* In-Ga-Zn oxide (amorphous, 2:3:1 metal atomic ratio), Ga atom (with a share of the trapped electrons; neighbours O at 1.89, 1.93 and 1.98 Å; nearest metal Ga at 2.59 Å; 1.46 Å from the defect) at an O vacancy (charge 0; the missing O was bonded to 1 In and 2 Ga; nearest metals Ga at 1.5 Å, Ga at 1.5 Å, In at 2.3 Å, Ga at 2.7 Å and Ga at 3.5 Å): r2SCAN (remark: a learned potential made the glass) change in atomic-sphere s occupancy Δn_s (same atom, with the defect minus without) 0.11